Computed values

Compound, Symmetry, Theory, Result
Cs₅F₄I, C2/m, r2SCAN+rVV10 shifted to the HSE06 gap, onset of direct absorption at 1 per μm 5.42 eV; calculated onset above band gap 0.94 eV; onset of direct absorption at 10 per μm 6.03 eV; direct absorption at 589 nm 0.00 per μm; efficiency of an ideal solar cell 0.5 μm thick by direct absorption 0.0 %
Al₆Fe₅Ru, P2/m, DFT-r2SCAN, mean Bader basin volume (Fe) 17.3 Å³; mean Bader basin volume (Ru) 25.5 Å³; mean Bader basin volume (Al) 6.3 Å³
Al₃GeSr₂, Pmm2, DFT-r2SCAN, states at the Fermi level 0.30 per eV per atom
InS₅Sn₄, I4/m, DFT-r2SCAN, interband ε2 (0.5 eV) 0.71; interband ε2 (0.75 eV) 5.9; interband ε2 (1 eV) 22; interband ε2 (1.25 eV) 21; interband ε2 (1.5 eV) 19; interband ε2 (2 eV) 20
NNi₂Si₂Sr, I4/mmm, DFT-r2SCAN, bulk modulus 135 GPa
CeFeRhSi₂, I4̄m2, DFT-r2SCAN, net moment 0.0 μB/atom
K₃ScTe₃, C2/m, r2SCAN+rVV10 shifted to the HSE06 gap, calculated onset above band gap 0.55 eV; onset of direct absorption at 10 per μm 3.40 eV; direct absorption at 589 nm 0.00 per μm; efficiency of an ideal solar cell 0.5 μm thick by direct absorption 3.6 %
Hf₂Ir₃Sn₂, R3m, DFT-r2SCAN, states at the Fermi level 0.49 per eV per atom